Computed values

zinc blende Si0.5Ge0.5, V_{Ge} center, an ordered alloy, charge -3, spin 1/2, about C2v symmetry, nucleus: Si with 4 Ge at 2.40 to 2.43 Å, 4.32 Å from the atom with the most spin, mean of 4 alike; PBEsol on HSE06 geometries (remark: a lower, rearranged state exists; the state is in doubt; the isotropic part lacks core polarization); isotropic ²⁹Si hyperfine coupling a: -12.4 MHz; axial ²⁹Si hyperfine coupling b (A∥ = a + 2b): -2.16 MHz
the gas-phase reaction La(iBu)3 → LaH(iBu)2 + Me2C=CH2; transition-state theory on ωB97M-V//PBE0-D3(BJ) (remark: not checked against measurements; the saddle lies below the separated products); log10 of the high-pressure rate constant in s⁻¹ (200 °C): 5.8; log10 of the high-pressure rate constant in s⁻¹ (300 °C): 7.2; log10 of the high-pressure rate constant in s⁻¹ (400 °C): 8.2
Mo (Im-3m, #229), (112) CTB; LDA on r²SCAN geometries (remark: not checked against measurements); fault energy: 581 mJ/m²
Mn at the symmetric [1-100] tilt grain boundary with (11-23) boundary plane in hcp Ru, Ru-site substitution at the site of greatest compression, GB area per solute 0.83 nm²; DFT-r2SCAN (remark: this method missed its lab check); segregation energy from a substitutional site in bulk Ru (negative if bound): -0.11 eV
amorphous InGaZnO4 generated with a cooling rate of 3 K/ps, In atom (with a share of the trapped electrons; neighbours O at 2.09, 2.20, 2.37 and 2.59 Å; nearest metal Ga at 2.75 Å; 2.71 Å from the defect) at interstitial H (charge -1; as a hydroxyl; nearest metals Zn at 2.2 Å, In at 2.6 Å, Ga at 2.6 Å, In at 2.7 Å and In at 2.8 Å); DFT-r2SCAN (remark: not checked against measurements; a learned potential made the glass; metals trap two of the electrons, and in HSE06 such forms are almost never as stable as charge +1; includes a lasting rearrangement of the glass; without the cell's charged background, about 0.2 eV higher per unit of positive charge; with the core hole its sign may differ); initial-state In 1s binding-energy shift (relative to its element's mean in the defect-free film): 0.20 eV; initial-state In 1s binding-energy shift (relative to the same atom without the defect): -0.08 eV
In_2 cluster adsorbed on a freestanding MoS2 monolayer with a top-side S vacancy concentration of 1/16, most favorable adsorption geometry found, cluster unreacted with the surface; DFT-PBEsol (remark: the same calculation in r2SCAN+rVV10 missed its lab check; each separated part has a vacancy of its own; the flat form isn't level); binding energy per atom against isolated adatoms (positive if bound): -0.12 eV; energy to detach one atom as an isolated adatom: -0.24 eV
a 3-atom Rh cluster on TiN(111), with a full layer of O in the places of the next N, and H on one O in three, lowest form found, unreacted with the surface; RPBE (remark: the same calculation in r2SCAN+rVV10 missed its lab check; rests on an intact structure that is metastable against reacting with the surface; an idealized termination); binding energy per atom against isolated adatoms (positive if bound): 1.16 eV; energy to detach one atom as an isolated adatom: 2.27 eV; energy per atom relative to the bulk metal: 2.72 eV; binding energy per atom against free atoms (positive if bound): 2.27 eV
Si (Fd-3m, #227), tensile loading in the [111] direction, uniaxial stress state; DFT-PBEsol; true tensile stress (at 1% tensile strain): 1.74 GPa; true tensile stress (at 2.5% tensile strain): 4.29 GPa; true tensile stress (at 5% tensile strain): 8.33 GPa; true tensile stress (at 7.5% tensile strain): 12.0 GPa; true tensile stress (at 10% tensile strain): 15.2 GPa; true tensile stress (at 12.5% tensile strain): 17.7 GPa